When tetradymite-type Hf<sub>2</sub>PTe<sub>2</sub> (space group R-3m) is calculated with rVV10, the formation energy is -0.95 eV per atom. When HPbOI (space group C2/m) is calculated with DD-r2SCANH, the calculated band gap is 3.57 eV. We ran r²SCAN on yttrium indate (YInO<sub>3</sub>) (space group Pnma) (pressurized to 4.5 GPa) and found that its longest distance from In to its first shell of neighbours is 2.181 Å and its change in volume is -2.624 %. When Pt3Cd (space group Pm-3m) is calculated with r²SCAN, the volume is 16.0 Å³ per atom. We ran r²SCAN on Ti2AgAl3 (space group P3m1) and found that its lowest optical phonon at the zone centre (negative if imaginary) is 56.75 cm⁻¹. We ran HSE06 on CaPdCu<sub>4</sub> (space group F-43m) and found that its density of states within about 0.2 eV of the Fermi level is 0.230 states/eV per atom, its shear modulus (Hill average) is 38.75 GPa, its Young's modulus (Hill average) is 102.2 GPa, its elastic constant C11 is 140.6 GPa, its elastic constant C12 is 70.15 GPa and its elastic constant C44 is 41.29 GPa. When TiTa<sub>2</sub>Cr (space group P4/mmm) is calculated with MACE-MPA-0 (machine-learned potential), the shear modulus (Hill average) is 59.76 GPa, the Young's modulus (Hill average) is 160.9 GPa, the elastic constant C11 is 289.9 GPa, the elastic constant C12 is 118.2 GPa, the elastic constant C13 is 130.3 GPa and the elastic constant C33 is 233.8 GPa. When Mg<sub>3</sub>CdSe<sub>4</sub> (space group Cmmm) is calculated with HSE06, the calculated band gap is 1.62 eV.